According to r2SCAN, a two-dimensional crystal of ordered Hf0.5Zr0.5S3 has a mean nearest-neighbour distance of 2.329 angstrom, a distance between the outermost atomic planes of 5.881 angstrom, an a-axis lattice constant of 3.622 angstrom, a lattice constant b of 5.158 angstrom, an average distance d_avg from Zr to the 8 nearest atoms of 2.642 angstrom and an average distance d_avg from Hf to the 8 nearest atoms of 2.625 angstrom.
At the r2SCAN+D3(BJ) level, a two-dimensional crystal of HfTiSSe3 [#6] (3L) shows a mean nearest-neighbour distance of 2.522 angstrom, a distance between the outermost atomic planes of 15.30 angstrom and an average interlayer spacing of 6.066 angstrom.
According to r2SCAN, the (10-11) surface of NiCu8Ga6 [#148] (11.0 Å thick film) has a mean nearest-neighbour distance of 2.421 angstrom, a geometric slab thickness excluding atomic radii of 10.21 angstrom and a min. internuclear distance of 2.325 angstrom.
According to r2SCAN, the (110) surface of HfPdCuIn [#216] (13.6 Å thick film) has a mean nearest-neighbour distance of 2.747 angstrom, a geometric slab thickness excluding atomic radii of 11.65 angstrom and a min. internuclear distance of 2.703 angstrom.